| Formula | System | Method | Average P–Zn bond length over 4 bonds to the defect P [Å] |
|---|---|---|---|
| B4 ZnO | phosphorus substituting for oxygen (PO), q = -1, C3v | HSE06 at r²SCAN's lattice | 2.215 |